First-principles data

Calculations on the recoil ejection of NH from the surface of β-Si3N4(0001) with 6.0 Cl and 6.0 NH per nm² (NH with 2 N-Si bonds to the surface given 11.86 eV of translational energy straight out along the normal, its N starting 1.88 Å under the highest atom, single run in a 1.50 nm² cell at 0 K) with r2SCAN molecular dynamics yield a kinetic energy of the NH centre-of-mass motion normal to the surface after 4.51 fs of 9.52 eV, a kinetic energy of the NH centre-of-mass motion normal to the surface after 9.86 fs of 5.26 eV, a kinetic energy of the NH centre-of-mass motion normal to the surface after 17.16 fs of 2.44 eV, a kinetic energy of the NH centre-of-mass motion normal to the surface after 27.68 fs of 1.13 eV, a kinetic energy of the NH centre-of-mass motion normal to the surface after 42.75 fs of 0.48 eV and a kinetic energy of the NH centre-of-mass motion normal to the surface after 85.84 fs of 0.02 eV.